Calculated properties

With r2SCAN+rVV10, we obtain for RbAg2AsSe4 [I222, no. 23] a ⟨q_Bader⟩(Rb) of 0.80 e, a ⟨q_Bader⟩(Ag) of 0.32 e, a ⟨q_Bader⟩(As) of 0.66 e and a ⟨q_Bader⟩(Se) of -0.52 e.
With r2SCAN, we obtain for NaZn(BH4)3 [P21/c, no. 14] a ⟨q_Bader⟩(Na) of 0.90 e, a ⟨q_Bader⟩(Zn) of 1.07 e, a ⟨q_Bader⟩(B) of 1.77 e and a ⟨q_Bader⟩(H) of -0.61 e.
With r2SCAN, we obtain for ScHfSb [I4/mmm] a ⟨q_Bader⟩(Sc) of 1.44 e, a ⟨q_Bader⟩(Hf) of 0.50 e and a ⟨q_Bader⟩(Sb) of -1.94 e.
With r2SCAN, we obtain for Ti3NbPd2 [P4/mmm, no. 123] a ⟨q_Bader⟩(Ti) of 1.17 e, a ⟨q_Bader⟩(Nb) of -0.66 e and a ⟨q_Bader⟩(Pd) of -1.43 e.
With r2SCAN, we obtain for CaRuO4 [Pbcn, no. 60] a ⟨q_Bader⟩(Ca) of 1.65 e, a ⟨q_Bader⟩(Ru) of 2.22 e and a ⟨q_Bader⟩(O) of -0.97 e.
Calculations on RbNp2Cl8 [P-1, no. 2] with r2SCAN+U yield a ⟨q_Bader⟩(Rb) of 0.89 e, a ⟨q_Bader⟩(Np) of 2.29 e and a ⟨q_Bader⟩(Cl) of -0.68 e.
Calculations on LaMgAl4 [P6/mmm] with r2SCAN yield a ⟨q_Bader⟩(La) of 1.25 e, a ⟨q_Bader⟩(Mg) of 1.52 e and a ⟨q_Bader⟩(Al) of -0.69 e.
Calculations on C16H8F2N2O2 [P21/c, no. 14] with r2SCAN+rVV10 yield a ⟨q_Bader⟩(C) of 0.30 e, a ⟨q_Bader⟩(H) of 0.21 e, a ⟨q_Bader⟩(O) of -1.20 e, a ⟨q_Bader⟩(N) of -1.33 e and a ⟨q_Bader⟩(F) of -0.70 e.
With r2SCAN+rVV10, we obtain for Rb3Bi3NpS8 [R-3m, no. 166] a ⟨q_Bader⟩(Rb) of 0.81 e, a ⟨q_Bader⟩(Bi) of 1.39 e, a ⟨q_Bader⟩(Np) of 2.02 e and a ⟨q_Bader⟩(S) of -1.08 e.
With r2SCAN, we obtain for Y3Ag4Ga4 [Immm, no. 71] a ⟨q_Bader⟩(Y) of 1.67 e, a ⟨q_Bader⟩(Ag) of -0.71 e and a ⟨q_Bader⟩(Ga) of -0.54 e.
Calculations on Cs5As2Br12 [R-3m, no. 166] with r2SCAN+rVV10 yield a ⟨q_Bader⟩(Cs) of 0.85 e, a ⟨q_Bader⟩(As) of 1.07 e and a ⟨q_Bader⟩(Br) of -0.53 e.
With r2SCAN+rVV10, we obtain for PrTeCl [P4/nmm, no. 129] a ⟨q_Bader⟩(Pr) of 1.91 e, a ⟨q_Bader⟩(Te) of -1.13 e and a ⟨q_Bader⟩(Cl) of -0.78 e.